Crystal & Space group & System & Theory & ΔE relative to the B1 phase [meV/atom] \\
\hline
B4 MgSe & - & - & PBE & -19.64 \\
rock-salt AgCl & Fm-3m & started as P21/m & LDA & 0.04 \\